* a Si dangling bond (backed by two Si and one O) near the interface of SiO2 on Si(001) (model 3), 0.8 Å into the Si from interface 2: TASK (remark: one site in one model; shallow levels aren't counted) charge state of lowest formation energy with E_F at the silicon valence band edge 1 e, stable charge state with the Fermi level at the conduction band minimum of Si 0.00 e